Simulation summary

Q: What does PBEsol give for Ba2Mg2TeSe3 (space group Pm)?
A: The ⟨ε∞⟩ is 6.946 and the long-wavelength refractive index n∞ averaged over polarisation directions is 2.635.

Q: What does PBEsol give for Ca3MgTe4 (space group P-43m, #215)?
A: The ⟨ε∞⟩ is 4.615, the Tr(κL)/3 at 300 K is 1.338 W/(m K), the average lattice thermal conductivity of the isotopically pure crystal at 300 K is 1.348 W/(m K), the long-wavelength refractive index n∞ averaged over polarisation directions is 2.148 and the birefringence Δn (ne − no) is 0.000.

Q: What does PBEsol give for LiNaSe2Zn (space group P3m1, #156) (remark: doubtful)?
A: The ⟨ε∞⟩ is 5.816 and the long-wavelength refractive index n∞ averaged over polarisation directions is 2.412.

Task: estimate the AK13 result for AlGaIn2O6 (space group Cm, #8).
Answer: ⟨ε∞⟩ 3.310 and long-wavelength refractive index n∞ averaged over polarisation directions 1.819

Q: What does PBEsol give for CuLiSb2Sr2 (space group P-6m2, #187) (remark: doubtful)?
A: The ⟨ε∞⟩ is 13.88, the Tr(κL)/3 at 300 K is 2.955 W/(m K), the 300 K lattice thermal conductivity (LTC) transverse to the c axis is 3.321 W/(m K), the c-axis lattice thermal conductivity at 300 K is 2.221 W/(m K), the average lattice thermal conductivity of the isotopically pure crystal at 300 K is 2.989 W/(m K) and the long-wavelength refractive index n∞ averaged over polarisation directions is 3.725.

Task: estimate the PBEsol result for Mg2NbO6Sc (space group C2/m, #12).
Answer: ⟨ε∞⟩ 4.933 and long-wavelength refractive index n∞ averaged over polarisation directions 2.221

In experiments on unstrained KNbO3 (Amm2), the electronic permittivity is 4.69 and the refractive index is 2.3. In experiments on unstrained KNbO3 (orthorhombic, Amm2), the size of the birefringence is 0.1789 (single crystal, at 532 nm).
Q: What does LDA give for rhombohedral KNbO3 (space group R3m, #160) (+2% biaxial (0001) strain at constant perpendicular cell length)?
A: The ⟨ε∞⟩ is 5.040, the long-wavelength refractive index n∞ averaged over polarisation directions is 2.245 and the birefringence Δn (ne − no) is -0.153.

Task: estimate the r²SCAN+D3(BJ) result for AsH2PRa2 (space group Pm, #6) (remark: doubtful).
Answer: ⟨ε∞⟩ 5.783 and long-wavelength refractive index n∞ averaged over polarisation directions 2.405

Q: What does HLE16 give for Se2TeZn3 (space group Imm2, #44)?
A: The ⟨ε∞⟩ is 5.577 and the long-wavelength refractive index n∞ averaged over polarisation directions is 2.361.

Q: What does PBEsol give for Ca4AsSeSCl (space group I-4m2) (-1% uniaxial strain along [100]) (remark: doubtful)?
A: The ⟨ε∞⟩ is 6.205 and the long-wavelength refractive index n∞ averaged over polarisation directions is 2.491.

Task: estimate the r²SCAN result for AlGa3O4 (space group C2, #5).
Answer: ⟨ε∞⟩ 4.253 and long-wavelength refractive index n∞ averaged over polarisation directions 2.062

Q: What does PBEsol give for Ag2S2Sr (space group P-3m1, #164) (remark: doubtful)?
A: The ⟨ε∞⟩ is 7.869 and the long-wavelength refractive index n∞ averaged over polarisation directions is 2.805.